Simulation summary

Crystal; Case; Theory; Remark; In 1s BE shift (initial state only) vs. mean In BE of the defect-free film [eV]; Change in the atom's initial-state In 1s binding energy on introducing the defect [eV]
a-InGaZnO4 cooled at a rate of 3 × 10¹² K/s; "In atom (bonded to 6 O; 3.11 Å from the defect) at an O vacancy holding two H (charge 0; as two H on metals; the missing O was bonded to 2 In and 1 Ga; nearest metals Ga at 1.9 Å, In at 2.0 Å, In at 2.5 Å, Zn at 3.1 Å and Ga at 3.4 Å)"; r2SCAN; "not checked against measurements; a learned potential made the glass; with the core hole its sign may differ"; -0.25; -0.08
amorphous In2O3; "In atom (bonded to 6 O; 3.64 Å from the defect) at interstitial H (charge -1; as H on metal; nearest metals In at 1.9 Å, In at 2.0 Å, In at 2.9 Å, In at 3.0 Å and In at 3.2 Å)"; r2SCAN; "not checked against measurements; a learned potential made the glass; usually not the lowest form at this charge; without the cell's charged background, about 0.2 eV higher per unit of positive charge; with the core hole its sign may differ"; -0.20; 0.00
non-crystalline In–Ga–Zn oxide with [In]:[Ga]:[Zn] = 2:1:1; "In atom (with a share of the trapped electrons; neighbours O at 2.11, 2.20, 2.28 and 2.28 Å; nearest metal In at 2.91 Å; 2.24 Å from the defect) at an O vacancy (charge 0; the missing O was bonded to 4 In; nearest metals In at 1.9 Å, In at 2.2 Å, In at 2.6 Å, In at 2.7 Å and Zn at 3.2 Å)"; r2SCAN; "not checked against measurements; a learned potential made the glass; with the core hole its sign may differ"; 0.10; 0.01
indium gallium oxide (amorphous, 3 In per 1 Ga); "In atom (bonded to 6 O; 2.71 Å from the defect) at interstitial H (charge +1; as a hydroxyl; nearest metals In at 2.7 Å, In at 2.8 Å, In at 2.8 Å, Ga at 3.0 Å and In at 3.2 Å)"; r2SCAN; "not checked against measurements; a learned potential made the glass; includes a lasting rearrangement of the glass; without the cell's charged background, about 0.2 eV higher per unit of positive charge; with the core hole its sign may differ"; -0.46; 0.13
indium gallium oxide (amorphous, 2 In per 1 Ga); "In atom (bonded to 6 O; 2.38 Å from the defect) at an O vacancy holding two H (charge +2; as one H on metal and a hydroxyl; the missing O was bonded to 4 In; nearest metals In at 2.1 Å, In at 2.2 Å, In at 2.3 Å, In at 2.6 Å and In at 3.6 Å)"; r2SCAN; "not checked against measurements; a learned potential made the glass; without the cell's charged background, about 0.2 eV higher per unit of positive charge; with the core hole its sign may differ"; 0.57; 0.43
non-crystalline In–Ga–Zn oxide with [In]:[Ga]:[Zn] = 3:1:2; "In atom (bonded to 5 O; 3.59 Å from the defect) at interstitial H (charge -1; as a hydroxyl; nearest metals Ga at 2.4 Å, In at 2.6 Å, In at 2.7 Å, Zn at 3.3 Å and In at 3.6 Å)"; r2SCAN; "not checked against measurements; a learned potential made the glass; it may ionize in a larger cell; metals trap two of the electrons, and in HSE06 such forms are almost never as stable as charge +1; without the cell's charged background, about 0.2 eV higher per unit of positive charge; with the core hole its sign may differ"; -0.39; 0.00
non-crystalline In–Ga–Zn oxide with [In]:[Ga]:[Zn] = 3:1:1; "In atom (bonded to 5 O; 3.13 Å from the defect) at an O vacancy holding one H (charge -1; as H on metal; the missing O was bonded to 3 In and 1 Ga; nearest metals Ga at 1.7 Å, In at 2.4 Å, In at 2.6 Å, In at 2.9 Å and In at 3.4 Å)"; r2SCAN; "not checked against measurements; a learned potential made the glass; it may ionize in a larger cell; metals trap two of the electrons, and in HSE06 such forms are almost never as stable as charge +1; includes a lasting rearrangement of the glass; without the cell's charged background, about 0.2 eV higher per unit of positive charge; with the core hole its sign may differ"; 0.09; -0.06
non-crystalline In–Ga–Zn oxide with [In]:[Ga]:[Zn] = 4:2:3; "In atom (bonded to 6 O; 3.83 Å from the defect) at interstitial H (charge -1; as H on metal; nearest metals In at 1.9 Å, In at 1.9 Å, Ga at 2.8 Å, Ga at 2.9 Å and In at 3.2 Å)"; r2SCAN; "not checked against measurements; a learned potential made the glass; usually not the lowest form at this charge; without the cell's charged background, about 0.2 eV higher per unit of positive charge; with the core hole its sign may differ"; -0.25; 0.08
non-crystalline In–Ga–Zn oxide with [In]:[Ga]:[Zn] = 2:1:2; "In atom (bonded to 5 O; to 4 O without the defect; 2.84 Å from the defect) at interstitial H (charge -1; as a hydroxyl; nearest metals Zn at 2.6 Å, In at 2.7 Å, In at 2.7 Å, In at 2.8 Å and Zn at 3.0 Å)"; r2SCAN; "not checked against measurements; a learned potential made the glass; metals trap two of the electrons, and in HSE06 such forms are almost never as stable as charge +1; includes a lasting rearrangement of the glass; without the cell's charged background, about 0.2 eV higher per unit of positive charge; with the core hole its sign may differ"; -0.35; -0.50
non-crystalline In–Ga–Zn oxide with [In]:[Ga]:[Zn] = 10:1:1; "In atom (bonded to 5 O; 2.34 Å from the defect) at an O vacancy (charge +2; the missing O was bonded to 3 In; nearest metals In at 2.3 Å, In at 2.3 Å, In at 2.5 Å, In at 3.1 Å and In at 3.2 Å)"; r2SCAN; "not checked against measurements; a learned potential made the glass; without the cell's charged background, about 0.2 eV higher per unit of positive charge; with the core hole its sign may differ"; -0.07; -0.11
non-crystalline In–Ga–Zn oxide with [In]:[Ga]:[Zn] = 2:2:1; "In atom (bonded to 5 O; 3.48 Å from the defect) at interstitial H (charge -1; as H on metal; nearest metals Ga at 1.8 Å, In at 2.0 Å, In at 2.7 Å, In at 3.0 Å and Ga at 3.0 Å)"; r2SCAN; "not checked against measurements; a learned potential made the glass; usually not the lowest form at this charge; without the cell's charged background, about 0.2 eV higher per unit of positive charge; with the core hole its sign may differ"; 0.00; 0.07
non-crystalline In–Ga–Zn oxide with [In]:[Ga]:[Zn] = 1:1:2; "In atom (bonded to 5 O; 2.84 Å from the defect) at an O vacancy holding one H (charge +1; as H on metal; the missing O was bonded to 1 In and 2 Zn; nearest metals Zn at 1.8 Å, Zn at 1.9 Å, In at 2.8 Å, Zn at 2.8 Å and Zn at 3.3 Å)"; r2SCAN; "not checked against measurements; a learned potential made the glass; without the cell's charged background, about 0.2 eV higher per unit of positive charge; with the core hole its sign may differ"; 0.48; 0.60